Simulation summary

methylated amorphous SiO2 (a model of SiOCH), with 2.8 Si-CH3 and 1.4 OH per nm², pinacolborane adsorbed, 1.45 nm² cell / r²SCAN+rVV10 (remark: one patch of a glass that a learned potential made; the slab may have a lower form) / shift in the slab cell's dipole moment caused by adsorption (positive end towards vacuum counted as positive): -0.09 e Å / zero-point correction to the adsorption energy, ΔE_ZPE: 0.04 eV / ΔS_ads^harm at 250 °C, 1 bar: -177 J/(mol K)
bare TiN(100), 1,3-diisopropylimidazol-2-ylidene adsorbed, 1.16 nm² cell / r²SCAN+rVV10 (remark: crowded by its periodic images) / shift in the slab cell's dipole moment caused by adsorption (positive end towards vacuum counted as positive): 0.70 e Å / adsorption-induced change in work function, ΔW: -1.10 eV / zero-point correction to the adsorption energy, ΔE_ZPE: 0.02 eV / ΔS_ads^harm at 250 °C, 1 bar: -187 J/(mol K)
amorphous Si3N4 with 4.3 F and 4.3 NH per nm², MoCl5 adsorbed, 1.16 nm² cell / r²SCAN+rVV10 (remark: one patch of a glass that a learned potential made; the slab has a lower form) / shift in the slab cell's dipole moment caused by adsorption (positive end towards vacuum counted as positive): -0.55 e Å / zero-point correction to the adsorption energy, ΔE_ZPE: 0.04 eV / ΔS_ads^harm at 250 °C, 1 bar: -185 J/(mol K)
amorphous Al2O3 with 7.2 OH per nm², tricarbonyl(cycloheptatriene)molybdenum adsorbed, 1.11 nm² cell / r²SCAN+rVV10 (remark: one patch of a glass that a learned potential made; the slab has a lower form) / shift in the slab cell's dipole moment caused by adsorption (positive end towards vacuum counted as positive): 0.55 e Å / zero-point correction to the adsorption energy, ΔE_ZPE: 0.05 eV / ΔS_ads^harm at 250 °C, 1 bar: -210 J/(mol K)
clean W(110) surface, ethanethiol adsorbed, slab cell with a surface area of 1.13 nm² / r²SCAN+rVV10 / shift in the slab cell's dipole moment caused by adsorption (positive end towards vacuum counted as positive): 0.62 e Å / adsorption-induced change in work function, ΔW: -1.00 eV / zero-point correction to the adsorption energy, ΔE_ZPE: 0.04 eV / ΔS_ads^harm at 250 °C, 1 bar: -177 J/(mol K)
amorphous HfO2 with 6.7×10¹⁴ OH/cm², pentanenitrile adsorbed, slab cell with a surface area of 1.19 nm² / r²SCAN+rVV10 (remark: one patch of a glass that a learned potential made) / shift in the slab cell's dipole moment caused by adsorption (positive end towards vacuum counted as positive): 0.37 e Å / zero-point correction to the adsorption energy, ΔE_ZPE: 0.04 eV / ΔS_ads^harm at 250 °C, 1 bar: -184 J/(mol K)
clean Ru(0001) surface, 1,2,4-triazole adsorbed, slab cell with a surface area of 1.01 nm² / r²SCAN+rVV10 / shift in the slab cell's dipole moment caused by adsorption (positive end towards vacuum counted as positive): 0.46 e Å / adsorption-induced change in work function, ΔW: -0.85 eV / zero-point correction to the adsorption energy, ΔE_ZPE: -0.04 eV / ΔS_ads^harm at 250 °C, 1 bar: -191 J/(mol K)
amorphous TiO2 with 4.1×10¹⁴ OH/cm², dicarbonyl(cyclopentadienyl)(ethyl)ruthenium adsorbed, slab cell with a surface area of 1.46 nm² / r²SCAN+rVV10 (remark: one patch of a glass that a learned potential made) / shift in the slab cell's dipole moment caused by adsorption (positive end towards vacuum counted as positive): 0.12 e Å / zero-point correction to the adsorption energy, ΔE_ZPE: 0.02 eV / ΔS_ads^harm at 250 °C, 1 bar: -192 J/(mol K)
clean Cu(111) surface, 1,2-ethanedithiol adsorbed, slab cell with a surface area of 0.88 nm² / r²SCAN+rVV10 / shift in the slab cell's dipole moment caused by adsorption (positive end towards vacuum counted as positive): 0.79 e Å / adsorption-induced change in work function, ΔW: -1.62 eV / zero-point correction to the adsorption energy, ΔE_ZPE: 0.02 eV / ΔS_ads^harm at 250 °C, 1 bar: -171 J/(mol K)
clean Mo(110) surface, tetraisopropoxohafnium adsorbed, slab cell with a surface area of 1.54 nm² / r²SCAN+rVV10 / shift in the slab cell's dipole moment caused by adsorption (positive end towards vacuum counted as positive): 1.14 e Å / adsorption-induced change in work function, ΔW: -1.37 eV / zero-point correction to the adsorption energy, ΔE_ZPE: -0.05 eV / ΔS_ads^harm at 250 °C, 1 bar: -282 J/(mol K)